Calculated properties

crystal; space group; case; functional; remark; result
rock-salt VC; -; phosphorus substitutional on carbon, site fraction 1/16; GGA-PBEsol; -; N(E) within ~0.4 eV of EF 0.504 states/eV per atom
Ti3Co2Si3; No. 63; -; RPBE; -; N(E) within ~0.4 eV of EF 0.808 states/eV per atom
TiZrN2; No. 123; -; GGA-PBEsol; -; N(E) within ~0.4 eV of EF 0.420 states/eV per atom
A15 Nb3Al; Pm-3n; neutral Nb-on-Al antisite, 32-atom cell; r²SCAN; -; N(E) within ~0.4 eV of EF 1.072 states/eV per atom
L11 NiCu; -; lithium substitutional on nickel, 6.25% Li substitution; GGA-PBEsol; doubtful; "N(E) within ~0.4 eV of EF 0.862 states/eV per atom; spin polarisation of the electronic states near the Fermi level -15.19 %; net spin magnetic moment per cell 2.176 μ_B; largest atomic spin magnetic moment 0.187 μ_B"
WAl5; No. 182; -; r²SCAN+rVV10; -; N(E) within ~0.4 eV of EF 0.175 states/eV per atom
TiMoW2Ge8; No. 6; -; PBE+rVV10L; -; N(E) within ~0.4 eV of EF 0.344 states/eV per atom
A15 Nb3Sb; -; -; GGA-PBE; -; N(E) within ~0.4 eV of EF 0.606 states/eV per atom
MgCo2; No. 194; -; GGA-PBEsol; -; "N(E) within ~0.4 eV of EF 1.124 states/eV per atom; spin polarisation of the electronic states near the Fermi level -49.42 %; largest atomic spin magnetic moment 1.352 μ_B"
Ca3VCAs2; No. 187; neutral missing vanadium atom, simulation box of 28 atoms; GGA-PBE; -; "N(E) within ~0.4 eV of EF 0.600 states/eV per atom; spin polarisation of the electronic states near the Fermi level 10.84 %; net spin magnetic moment per cell 4.511 μ_B; largest atomic spin magnetic moment 0.941 μ_B"
Ti2CN; No. 166; phosphorus substitutional on nitrogen, site fraction 1/7; GGA-PBEsol; -; N(E) within ~0.4 eV of EF 0.322 states/eV per atom
HfTa2C3; C2/m; Nb substituting for Ta, 1 in 10; GGA-PBE; -; N(E) within ~0.4 eV of EF 0.280 states/eV per atom
PtFe; No. 12; neutral missing platinum atom, simulation box of 32 atoms; r²SCAN; -; "N(E) within ~0.4 eV of EF 0.809 states/eV per atom; spin polarisation of the electronic states near the Fermi level -60.65 %; net spin magnetic moment per cell 53.94 μ_B; largest atomic spin magnetic moment 3.229 μ_B"
TlBPAs; R3m; Ge substituting for As, 25% Ge; GGA-PBEsol; -; N(E) within ~0.4 eV of EF 0.182 states/eV per atom
B4N3P; Cm; Si substituting for N (site 2 of 3), 1 in 15; LAK; -; N(E) within ~0.4 eV of EF 0.067 states/eV per atom
TaReS2Te2; No. 44; -; GGA-PBEsol; -; N(E) within ~0.4 eV of EF 0.482 states/eV per atom
Si4C3Ge; No. 6; gallium substitutional on silicon (next to 4 C), site fraction 1/16; r²SCAN; -; N(E) within ~0.4 eV of EF 0.051 states/eV per atom
Li4Rh2HgSi; No. 160; germanium substitutional on silicon, site fraction 1/4; GGA-PBE; -; N(E) within ~0.4 eV of EF 0.382 states/eV per atom
Hg2Sb2Te5; No. 164; neutral missing tellurium atom (next to 3 Sb), simulation box of 36 atoms; PBE+D3(BJ); -; N(E) within ~0.4 eV of EF 0.376 states/eV per atom
Ta3W2Cr3N4; No. 99; -; r²SCAN; -; N(E) within ~0.4 eV of EF 0.335 states/eV per atom
MnP-type PdSi; -; antimony substitutional on silicon, site fraction 1/16; GGA-PBE; -; N(E) within ~0.4 eV of EF 0.305 states/eV per atom
Nb2CP; P63/mmc; neutral P vacancy, 32-atom cell; SCAN; -; N(E) within ~0.4 eV of EF 0.364 states/eV per atom
NbW3Se8; No. 25; neutral missing selenium atom (site 1 of 4), simulation box of 24 atoms; r²SCAN+rVV10; -; N(E) within ~0.4 eV of EF 0.173 states/eV per atom
Hf3TaNb2N6; No. 156; zirconium substitutional on hafnium (site 1 of 3), site fraction 1/12; r²SCAN; -; N(E) within ~0.4 eV of EF 0.291 states/eV per atom
beta-Sn; I41/amd; -; BLYP; -; N(E) within ~0.4 eV of EF 0.575 states/eV per atom
Pd2SeS3; No. 7; -; GGA-PBE; -; N(E) within ~0.4 eV of EF 0.151 states/eV per atom
LiInTe2; No. 123; neutral missing tellurium atom (next to 4 In and 2 Li), simulation box of 32 atoms; GGA-PBE; doubtful; N(E) within ~0.4 eV of EF 0.397 states/eV per atom
ZrHfCl6; P-31m; -; rVV10; -; N(E) within ~0.4 eV of EF 0.303 states/eV per atom
Mo3Co3SnGeSi2; No. 6; -; WC; -; N(E) within ~0.4 eV of EF 0.914 states/eV per atom
Ta2NbSi6; No. 21; -; GGA-PBEsol; -; N(E) within ~0.4 eV of EF 0.316 states/eV per atom
TaSiC2; No. 156; biaxially strained by +4.5% in the ordered crystal's own (0001) plane; GGA-PBE; -; N(E) within ~0.4 eV of EF 0.413 states/eV per atom
Mg2Cu2SnSb; No. 31; -; vdW-DF-cx; -; N(E) within ~0.4 eV of EF 0.260 states/eV per atom